| Formula | Case | Functional | Calculated band gap [eV] |
|---|---|---|---|
| vanadium diboride | (10-11) film, ~8 Å thick | DFT (PBEsol) | 0.0 |